{"compound": "InGaMgO4", "space_group": "R3m", "system": "-1.5% biaxial strain in the (0001) plane", "method": "PBEsol", "lowest zone-center optical phonon frequency (negative if imaginary) [cm⁻¹]": 96.36, "one-third of the trace of the high-frequency dielectric tensor": 3.962, "directionally averaged long-wavelength refractive index": 1.990, "birefringence n∥ − n⊥ relative to the optic axis": -0.045}